r²SCAN+rVV10 gives KCdNpCl6 [P-31c] an E_hull of 72 meV/atom, a cohesive energy Ec of 3.73 eV atom⁻¹, a mass density of 3.64 g cm⁻³ and a formation energy with SOC of -2.035 eV atom⁻¹.

r2SCAN predicts that Rh3Te2 [Ibam] has a N(EF) including spin-orbit coupling of 0.67 per eV per atom.

r²SCAN+rVV10 predicts that C4H8CuF2N2O2 [P21/c] has an E_hull of 206 meV/atom, a cohesive energy Ec of 4.34 eV atom⁻¹ and a mass density of 2.13 g cm⁻³.

r2SCAN gives TaW2Mo [Immm] a N(EF) of 0.38 per eV per atom.

r2SCAN gives RhPtGe [F-43m] a bulk modulus K of 206 GPa.

r2SCAN gives Y3Ru2Ge3 [Cmcm] an interband part of Im ε(ω) at a photon energy of 0.5 eV of 15, an interband part of Im ε(ω) at a photon energy of 0.75 eV of 25, an interband part of Im ε(ω) at a photon energy of 1 eV of 32, an interband part of Im ε(ω) at a photon energy of 1.25 eV of 26, an interband part of Im ε(ω) at a photon energy of 1.5 eV of 22 and an interband part of Im ε(ω) at a photon energy of 2 eV of 14.

r2SCAN gives Ca3MgGa2 [P4/mmm] a Ga NQCC (absolute value) of 5.55 MHz and a maximum gallium nuclear quadrupole resonance (NQR) frequency of 2.77 MHz.

r2SCAN predicts that BaNiZnGa2 [P4/mmm] has an ωp of 2.94 eV, an RMS Fermi velocity of 4.41 ×10⁵ m/s, a figure of merit ρ0λ of 27.8 ×10⁻¹⁶ Ω m², a lowest plasma frequency ωp of 2.66 eV, a largest principal plasma frequency of 3.06 eV and a ρλ product along the best axis of 25.5 ×10⁻¹⁶ Ω m².

r2SCAN gives BaHg2Tl2 [P42/mnm] a 6p orbital population per Tl atom (occupied states) of 2.1 and a mean energy of the filled thallium 6p states measured from the Fermi level of -2.63 eV.

r2SCAN predicts that NdNiGa [Pnma] has a bare conduction-electron plasma energy Ep of 2.82 eV, an energy of the lowest plasmon mode of 13.81 eV, a percentage of solar radiation absorbed by an opaque slab of 45 %, a daylight transmission at 10 nm thickness of 22 %, a bandwidth of hyperbolic dispersion of 0.00 eV and an avg. Im ε_inter for λ from 800 to 2500 nm of 32.

r²SCAN+rVV10 predicts that 1T-HfS2 [P-3m1] has a me* (DOS) of 2.2 m_e, an effective density of states for electrons at T = 300 K of 8e+19 cm^-3, an energy of the next conduction band above the lowest one of 2.72 eV, an effective mass of holes of 0.79 m_e, a mh* (DOS) of 2.9 m_e and a valence-band effective DOS at 300 K of 1.2e+20 cm^-3.

r2SCAN predicts that La2Ag5Zn12 [R-3m] has a maximum ρλ over the transport axes of 18.2 ×10⁻¹⁶ Ω m².